At the ωB97X-D3(BJ) level, gaseous BF3(NH3)⁺ (doublet, in loosely held pieces, cation of: amminetrifluoroboron) shows a net Hirshfeld charge on the B atom of 0.47 e, a least positive Hirshfeld charge at a single F center of -0.13 e, a most positive Hirshfeld charge on a single F atom of -0.11 e, a spin population (Hirshfeld) of the boron atom of 0.00 and a Hirshfeld spin population per F atom of 0.00.

According to ωB97X-D3(BJ), gaseous BBr3(py) (name: tribromo(pyridine)boron) has a net Hirshfeld charge on the B atom of 0.04 e, a least positive Hirshfeld charge at a single Br center of -0.16 e, a most positive Hirshfeld charge on a single Br atom of -0.14 e and a Hirshfeld charge on the pyridine ligand of 0.42 e.

According to ωB97X-D3(BJ), gaseous BBr3(SMe2) (name: tribromo(dimethyl sulfide)boron) has a net Hirshfeld charge on the B atom of -0.01 e, a q$_{Hirshfeld}$ per Br atom of -0.13 e and a Hirshfeld charge on the dimethyl sulfide ligand of 0.41 e.

At the ωB97X-D3(BJ) level, gaseous BCl2(PH3)⁺ (singlet, cation of: dichloro(phosphine)boron) shows a net Hirshfeld charge on the B atom of 0.17 e, a q$_{Hirshfeld}$ per Cl atom of 0.07 e and a phosphine ligand charge (Hirshfeld) of 0.68 e.

At the ωB97X-D3(BJ) level, gaseous BCl2(NMe2)⁻ (doublet, anion of: dichloro(dimethylamino)borane) (remark: the ion is at best metastable) shows a net Hirshfeld charge on the B atom of -0.10 e, a q$_{Hirshfeld}$ per Cl atom of -0.28 e, a Hirshfeld charge of the dimethylamido group of -0.35 e, a spin population (Hirshfeld) of the boron atom of 0.61, a Hirshfeld spin population per Cl atom of 0.10 and a Hirshfeld spin population on the dimethylamido ligand of 0.19.

At the ωB97X-D3(BJ) level, gaseous B(CF3)3 (name: tris(trifluoromethyl)borane) shows a net Hirshfeld charge on the B atom of 0.18 e and a Hirshfeld charge on each trifluoromethyl ligand of -0.06 e.

According to ωB97X-D3(BJ), gaseous B(OMe) (name: methoxoboron) has a net Hirshfeld charge on the B atom of -0.03 e and a total Hirshfeld charge of the OCH₃ ligand of 0.03 e.

At the ωB97X-D3(BJ) level, gaseous BMe(NMe2)2⁺ (doublet, cation of: bis(dimethylamino)(methyl)borane) shows a net Hirshfeld charge on the B atom of 0.21 e, a Hirshfeld charge of the methyl ligand of 0.02 e, a lowest charge on any dimethylamino ligand from Hirshfeld population analysis of 0.18 e, a max q$_{Hirshfeld}$(NMe2 ligand) of 0.59 e, a spin population (Hirshfeld) of the boron atom of 0.02 and a Hirshfeld spin population on the methyl ligand of 0.04.

According to ωB97X-D3(BJ), gaseous B(NH3)⁺ (singlet, cation of: ammineboron) has a net Hirshfeld charge on the B atom of 0.35 e and a partial charge carried by the NH₃ ligand in the Hirshfeld scheme of 0.65 e.

According to ωB97X-D3(BJ), gaseous BCl2(O2CH)⁻ (doublet, anion of: dichloro(formato)borane) has a net Hirshfeld charge on the B atom of 0.14 e, a q$_{Hirshfeld}$ per Cl atom of -0.26 e, a Hirshfeld charge on the formato ligand of -0.61 e, a spin population (Hirshfeld) of the boron atom of 0.03, a Hirshfeld spin population per Cl atom of 0.00 and a Hirshfeld spin population on the formato ligand of 0.95.

According to ωB97X-D3(BJ), gaseous BHMe⁻ (singlet, anion of: hydrido(methyl)boron) has a net Hirshfeld charge on the B atom of -0.54 e, a Hirshfeld charge of the monatomic H ligand on the B center of -0.16 e and a Hirshfeld charge of the methyl ligand of -0.31 e.

According to ωB97X-D3(BJ), gaseous BH2(vinyl) (name: vinylborane) has a net Hirshfeld charge on the B atom of 0.15 e, a Hirshfeld charge on each terminal H atom bonded to the central B of -0.06 e and a vinyl group Hirshfeld charge of -0.04 e.

At the ωB97X-D3(BJ) level, gaseous BCl2(OSiH3)⁻ (doublet, anion of: dichloro(siloxy)borane) (remark: the ion is at best metastable) shows a net Hirshfeld charge on the B atom of -0.03 e, a q$_{Hirshfeld}$ per Cl atom of -0.28 e, a Hirshfeld charge on the siloxo ligand of -0.41 e, a spin population (Hirshfeld) of the boron atom of 0.55, a Hirshfeld spin population per Cl atom of 0.10 and a Hirshfeld spin population on the siloxo ligand of 0.24.

At the ωB97X-D3(BJ) level, gaseous BF3(SMe2) (name: (dimethyl sulfide)trifluoroboron) shows a net Hirshfeld charge on the B atom of 0.23 e, a q$_{Hirshfeld}$ per F atom of -0.20 e and a Hirshfeld charge on the dimethyl sulfide ligand of 0.37 e.

According to ωB97X-D3(BJ), gaseous B(SH)3 (name: tris(sulfanyl)borane) has a net Hirshfeld charge on the B atom of 0.03 e and a Hirshfeld charge of each hydrosulphide ligand of -0.01 e.

According to ωB97X-D3(BJ), gaseous B(CF3)⁻ (doublet, anion of: (trifluoromethyl)boron) has a net Hirshfeld charge on the B atom of -0.56 e, a net Hirshfeld charge on the CF3 ligand of -0.44 e, a spin population (Hirshfeld) of the boron atom of 0.77 and a trifluoromethyl ligand spin population (Hirshfeld analysis) of 0.23.

At the ωB97X-D3(BJ) level, gaseous BCl3(AsH3)⁺ (doublet, in loosely held pieces, cation of: (arsine)trichloroboron) (remark: DFT may falsely share the charge between the ion's pieces) shows a net Hirshfeld charge on the B atom of 0.19 e, a least positive Hirshfeld charge at a single Cl center of 0.02 e, a most positive Hirshfeld charge on a single Cl atom of 0.06 e, a spin population (Hirshfeld) of the boron atom of 0.01, a lowest integrated spin density on a single Cl atom (Hirshfeld partitioning) of 0.01 and a maximum Hirshfeld spin population ρ$_{s}$(Cl) of 0.17.

At the ωB97X-D3(BJ) level, gaseous BH3(CO)⁻ (doublet, anion of: carbonyltrihydridoboron) shows a net Hirshfeld charge on the B atom of -0.20 e, a least positive Hirshfeld charge at a single H center of -0.14 e, a most positive Hirshfeld charge on a single H atom of -0.13 e, a net Hirshfeld charge on coordinated CO of -0.41 e, a spin population (Hirshfeld) of the boron atom of 0.14 and a lowest integrated spin density on a single H atom (Hirshfeld partitioning) of 0.00.

At the ωB97X-D3(BJ) level, gaseous BH(OMe)⁺ (singlet, cation of: hydrido(methoxo)boron) shows a net Hirshfeld charge on the B atom of 0.59 e, a Hirshfeld charge of the monatomic H ligand on the B center of 0.09 e and a total Hirshfeld charge of the OCH₃ ligand of 0.32 e.

At the ωB97X-D3(BJ) level, gaseous BBr3(NCMe) (name: (acetonitrile)tribromoboron) shows a net Hirshfeld charge on the B atom of 0.06 e, a q$_{Hirshfeld}$ per Br atom of -0.15 e and a Hirshfeld charge on the acetonitrile ligand of 0.40 e.

At the ωB97X-D3(BJ) level, gaseous BMe2(CH2tBu)⁺ (doublet, cation of: dimethyl(neopentyl)borane) shows a net Hirshfeld charge on the B atom of 0.30 e, a Hirshfeld fragment charge per coordinated methyl group of 0.09 e, a Hirshfeld charge on the neopentyl ligand of 0.52 e, a spin population (Hirshfeld) of the boron atom of 0.19, a Hirshfeld N$_{α}$ − N$_{β}$ for each methyl ligand of 0.08 and a Hirshfeld spin population on the neopentyl ligand of 0.64.

At the ωB97X-D3(BJ) level, gaseous BMe(NH3)⁺ (doublet, cation of: ammine(methyl)boron) shows a net Hirshfeld charge on the B atom of 0.29 e, a Hirshfeld charge of the methyl ligand of 0.10 e, a partial charge carried by the NH₃ ligand in the Hirshfeld scheme of 0.61 e, a spin population (Hirshfeld) of the boron atom of 0.78, a Hirshfeld spin population on the methyl ligand of 0.11 and a Hirshfeld spin population on the NH3 ligand of 0.12.

According to ωB97X-D3(BJ), gaseous BH2(OtBu) (name: (tert-butoxy)borane) has a net Hirshfeld charge on the B atom of 0.17 e, a Hirshfeld charge on each terminal H atom bonded to the central B of -0.07 e and a Hirshfeld charge of the tert-butoxy group of -0.03 e.

At the ωB97X-D3(BJ) level, gaseous BH2Br⁺ (doublet, cation of: bromoborane) shows a net Hirshfeld charge on the B atom of 0.30 e, a q$_{Hirshfeld}$ per H atom of 0.05 e, a net Hirshfeld charge on the Br atom of 0.60 e, a spin population (Hirshfeld) of the boron atom of 0.06, a Hirshfeld spin population per H atom of 0.07 and a spin population (Hirshfeld) of the bromine atom of 0.80.